[HSE06 hybrid DFT] Sc4GaC2Sb [P-6m2]: electronic DOS in a window of about ±0.2 eV centered on the Fermi energy = 0.186 states/eV per atom
[r2SCAN+D3(BJ)-ATM] Nb3Ti2N5 [C2/m], (0 0 1) surface, 9.7 Å film: electronic DOS in a window of about ±0.2 eV centered on the Fermi energy = 0.363 states/eV per atom
[r2SCAN meta-GGA] GaLa2Te [Cmcm], (0 0 1) surface, 13.1 Å film: electronic DOS in a window of about ±0.2 eV centered on the Fermi energy = 0.771 states/eV per atom
[DFT (PBEsol)] Pt2TaMg, (110)-cut slab, about 12 Å thick, with In for the outermost Mg (remark: doubtful): electronic DOS in a window of about ±0.2 eV centered on the Fermi energy = 0.489 states/eV per atom
[DFT-LDA] Ni3Cu7 [C2/m], (010) surface, 3.5 Å film: electronic DOS in a window of about ±0.2 eV centered on the Fermi energy = 1.062 states/eV per atom
[HSE06 hybrid DFT] Au5Hf [C2/m], (0 1 0) surface, 7.9 Å film (remark: doubtful): electronic DOS in a window of about ±0.2 eV centered on the Fermi energy = 0.332 states/eV per atom
[AM05] WNb, (111)-cut slab, about 7 Å thick, with V for the outermost Nb: electronic DOS in a window of about ±0.2 eV centered on the Fermi energy = 1.318 states/eV per atom, spin polarization near EF = -15.45 %, maximum atom-resolved spin moment = 0.848 μ_B
[LDA+U] CuO2 [R-3m], sheet, 4 layers: electronic DOS in a window of about ±0.2 eV centered on the Fermi energy = 1.021 states/eV per atom
[r2SCAN meta-GGA] PdPt4Fe [P4/mmm]: electronic DOS in a window of about ±0.2 eV centered on the Fermi energy = 1.113 states/eV per atom, spin polarization near EF = -19.37 %, maximum atom-resolved spin moment = 3.359 μ_B
[BLYP] Cu3Pt [P6_3/mmc], (0001) surface, 10.6 Å film (remark: doubtful): electronic DOS in a window of about ±0.2 eV centered on the Fermi energy = 0.398 states/eV per atom
[DFT (PBEsol)] CuRhSr2O6, (100)-cut slab, about 10 Å thick, with S for the outermost O: electronic DOS in a window of about ±0.2 eV centered on the Fermi energy = 0.567 states/eV per atom, spin polarization near EF = -35.18 %, maximum atom-resolved spin moment = 0.813 μ_B
[HSE06 hybrid DFT] CoIr4 [I4/m], (1 1 0) surface, 8.4 Å film: electronic DOS in a window of about ±0.2 eV centered on the Fermi energy = 0.539 states/eV per atom, spin polarization near EF = -13.00 %, maximum atom-resolved spin moment = 2.306 μ_B
[r2SCAN meta-GGA] IrNb, (101)-cut slab, about 9 Å thick: electronic DOS in a window of about ±0.2 eV centered on the Fermi energy = 0.813 states/eV per atom
[r2SCAN meta-GGA] La4In3 [R-3], (11-20) surface, 14.6 Å film: electronic DOS in a window of about ±0.2 eV centered on the Fermi energy = 0.842 states/eV per atom
[EV93] Ir2Hf2Ca [I4/mmm], (1 0 0) surface, 6.6 Å film: electronic DOS in a window of about ±0.2 eV centered on the Fermi energy = 0.797 states/eV per atom
[r2SCAN meta-GGA] Ta3B2, (101)-cut slab, about 9 Å thick, with V for the outermost Ta: electronic DOS in a window of about ±0.2 eV centered on the Fermi energy = 0.504 states/eV per atom